Calculated properties

Within r2SCAN, a (110) thin film of Al₃LaSc₂ (slab thickness of about 12 Å, indexed in the ordered cell, Al atoms nearest the surface replaced with Zn) is found to have a work function of 3.3 eV.
A (110) slab of ordered Ta₀.₅Nb₀.₅W (space group P4/mmm) (6.8 Å slab) was studied in vdW-DF3-opt1, where its work function equals 4.9 eV.
Within r²SCAN+D3(BJ)-ATM, a (100) slab of Ge₂PdZr₂ (space group P4/mbm) (13.2 Å slab) is found to have a work function of 3.4 eV.
Within PBEsol, a (0001) slab of Ag₃CuIn₃ (space group P6₃/mmc) (11.2 Å slab) is found to have a work function of 4.4 eV.
A (112̄0) slab of AgBiSr (space group R3̄m) (7.5 Å slab) was studied in PBEsol, where its work function equals 3.7 eV.
A (100) slab of AuZn₅ (space group P2₁/m) (7.7 Å slab) was studied in r²SCAN+SOC, where its work function equals 4.4 eV.
Within HSE06, the (0001) surface of GaP (space group R-3m) (19.1 Å film) is found to have a work function of 4.5 eV. Measurements on GaP (F-43m) find a work function of 4.8 eV.
The (11-20) surface of BaLaTe2 (space group R-3m) (9.3 Å film) was studied in PBEsol, where its work function equals 2.7 eV.